Calculated properties

Task: estimate the PBE result for VAl3N (Pm-3m) (remark: doubtful).
Answer: net magnetic moment μ 0.2 μ_B/atom

Q: What does r2SCAN give for a sheet of SnSiSSe3 (in-plane strain: -1.2%, biaxial) (remark: doubtful)?
A: The ionization potential is 5.7 eV.

Task: estimate the PBE+D3(BJ) result for LiScS2 (P3m1) ((0001) in-plane biaxial strain of +2%).
Answer: mean atomic volume 21 A^3/atom

Q: What does PET-MAD-S 1.6 (machine-learned potential) give for Pb2TiSnO6 (P4/mmm) (external pressure of 9 GPa)?
A: The mean atomic volume is 12 A^3/atom.

Q: What does PBEsol give for CdMnO2 (R-3m)?
A: The mean magnitude of the group velocity on the Fermi surface is 2.387 10⁵ m/s and the largest local spin magnetic moment μ_spin is 4.336 μ_B.

Task: estimate the PBEsol result for tetragonal CsO2 (I4/mmm).
Answer: electronic density of states near the Fermi level (within about 0.2 eV) 2.177 states/eV per atom and mean magnitude of the group velocity on the Fermi surface 1.025 10⁵ m/s

Task: estimate the r2SCAN result for PdFe (Pm-3m) (remark: not the ground state; doubtful: it includes the strain energy of another functional's geometry).
Answer: formation enthalpy 0.0 eV/atom

Q: What does PBEsol give for NbCo2Al (P4/mmm)?
A: The cell parameter a is 2.766 angstrom, the cell length c is 6.495 angstrom, the density is 7.943 g/cm^3 and the nearest-neighbor distance averaged over all atoms is 2.496 angstrom.

Task: estimate the HSE06@PBE result for a sheet of Al3P2N.
Answer: calculated smallest direct gap 2.712 eV

Task: estimate the PBEsol result for ordered Cd0.5Zn0.5Te (P3m1) (+0.8% [1-100] uniaxial strain).
Answer: harmonic average of the effective mass of holes over crystal directions 0.179 m₀, strain-induced change in total energy 0.251 meV/atom and uniaxial normal stress (compression negative) 0.382 GPa

Task: estimate the MACE-MPA-0 (machine-learned potential) result for Cs2InBiCl6 (P4/mmm).
Answer: formation enthalpy -1.5 eV/atom

Task: estimate the r2SCAN result for TiMoN2 (P-6m2).
Answer: electronic density of states near the Fermi level (within about 0.2 eV) 0.272 states/eV per atom and mean magnitude of the group velocity on the Fermi surface 2.218 10⁵ m/s

Q: What does r2SCAN give for Co2RhNiP2 (P-62m) (external pressure of 5 GPa) (remark: doubtful)?
A: The electronic density of states near the Fermi level (within about 0.4 eV) is 0.612 states/eV per atom and the spin polarization P close to the Fermi level is -65.32 %.

Q: What does PBEsol give for VIrSi2 (Pmc2_1) (at the lattice parameters of TiIrSi2)?
A: The calculated E_g is 0.0 eV.

Task: estimate the PBE result for a sheet of InTe (indium monotelluride) (in-plane strain: +0.5%, biaxial).
Answer: nearest-neighbor distance averaged over all atoms 2.855 angstrom, out-of-plane distance between the outermost atoms 5.579 angstrom, shortest Te nearest-neighbour distance 2.889 angstrom and maximum distance from Te to its first-shell neighbors 2.889 angstrom

Q: What does PBEsol+D3(BJ) give for Li4Cl3Br (C2/m) (remark: doubtful)?
A: The harmonic average of the effective mass of holes over crystal directions is 1.025 m₀.

Q: What does PBEsol give for Mg2LaTaO6 (R-3) (+2% biaxial strain in the (0001) plane, other dimensions held)?
A: The nearest-neighbor distance averaged over all atoms is 2.068 angstrom, the shortest La nearest-neighbour distance is 2.431 angstrom and the maximum distance from La to its first-shell neighbors is 2.431 angstrom.

Q: What does SevenNet-l3i5+D3(BJ) (machine-learned potential) give for InGaAl2N4 (P-42m)?
A: The incompressibility is 171 GPa.

Q: What does PBEsol give for ordered Ga0.75Al0.25N (Pm) ((001) in-plane biaxial strain of -1%)?
A: The maximum distance from Ga to its first-shell neighbors is 1.953 angstrom and the strain perpendicular to the (001) plane is 0.641 %.

Q: What does PBE give for W2Si3 (Fmmm)?
A: The mean atomic volume is 15 A^3/atom.

Q: What does PBEsol give for Mg3Zn3W2N8 (Pm) (under biaxial strain of +3% in the (001) plane, other dimensions fixed)?
A: The average electron effective mass is 1.08 m₀.

Task: estimate the PBEsol result for PbGe2C (R3m) (-1.6% biaxial strain in the (11-20) plane).
Answer: calculated E_g 0.0 eV

Task: estimate the optB88-vdW result for ordered Si0.5Ge0.5 (Cm).
Answer: incompressibility 71 GPa

Task: estimate the PET-OMat-S+D3(BJ) (machine-learned potential) result for Pb2SiGeN4 (P3m1) ((0001) in-plane biaxial strain of +1%).
Answer: strain-induced change in total energy 2.869 meV/atom and average of the two in-plane principal stresses (tension taken as positive) 2.863 GPa

Task: estimate the r2SCAN result for Ge2Sb2Se2Te3 (Cm) (+1.5% [100] uniaxial strain).
Answer: cell parameter a 13.72 angstrom, unit cell dimension b 5.909 angstrom, cell length c 9.719 angstrom, density 5.559 g/cm^3, nearest-neighbor distance averaged over all atoms 2.710 angstrom and shortest Sb nearest-neighbour distance 2.713 angstrom

Q: What does PBE+D3(BJ) give for AgSbCl4 (C2/m) ((100) in-plane biaxial strain of +3%)?
A: The maximum distance from Cl to its first-shell neighbors is 2.985 angstrom and the strain perpendicular to the (100) plane is -3.132 %.

Q: What does r2SCAN give for ordered SnS0.5Se0.5 (P4/nmm)?
A: The calculated smallest direct gap is 0.820 eV.

Task: estimate the PBE result for Cs4SnS4 (P-43m).
Answer: minimum optical phonon frequency ω_min at the Γ point (imaginary modes negative) 24.89 1/cm

Task: estimate the SevenNet-0 (machine-learned potential) result for Cd2ZnSSe2 (Cm) ((100) in-plane biaxial strain of +2%).
Answer: strain-induced change in total energy 4.149 meV/atom and average of the two in-plane principal stresses (tension taken as positive) 1.263 GPa

Task: estimate the PBE result for a sheet of GeS.
Answer: nearest-neighbor distance averaged over all atoms 2.423 angstrom, out-of-plane distance between the outermost atoms 2.566 angstrom, cell parameter a 3.641 angstrom and average distance from the Ge site to its 3 nearest neighbors 2.450 angstrom

Q: What does MACE-MPA-0 (machine-learned potential) give for β-MgPd3?
A: The formation enthalpy is -0.5 eV/atom.

Task: estimate the PBE result for SrCaZr2O6 (Imm2) (external pressure of 15 GPa).
Answer: mean atomic volume 13 A^3/atom